First-principles data

When Fe6ZnSi (No. 123) is calculated with hybrid DFT (HSE06), the computed band gap is 0.00 eV.
When ZrAs2O6F2 (No. 164) (under 8 GPa pressure) is calculated with rVV10, the lowest optical phonon at the zone centre (negative if imaginary) is -34.35 cm⁻¹.
We ran hybrid DFT (HSE06) on PdMgSn (No. 216) and found that its computed band gap is 0.00 eV.
When Y3SiC (No. 221) is calculated with DFT (PBEsol), the density is 4.763 g/cm³, the mean distance to the nearest neighbour is 2.570 Å, the lattice constant a is 4.747 Å and the mean distance from the Y site to its 2 nearest neighbours is 2.374 Å.
When AgTi4 (No. 139) (strained +3% in shear between [100] and [001]) is calculated with DFT (PBEsol), the lowest optical phonon at the zone centre (negative if imaginary) is 94.98 cm⁻¹.
When MgCdHg2S4 (Cm) is calculated with SevenNet-l3i5 (machine-learned potential), the formation energy is -0.57 eV/atom.
When Cd3SeTe2 (Pmm2) is calculated with DFT (PBEsol), the lowest optical phonon at the zone centre (negative if imaginary) is 26.06 cm⁻¹, the mean lattice thermal conductivity at 300 K is 3.809 W/(m K) and the mean lattice thermal conductivity at 300 K with a single isotope of each element is 3.842 W/(m K).
We ran HSE06+D3(BJ) on GaNH2 (P3m1) and found that its computed band gap is 4.93 eV.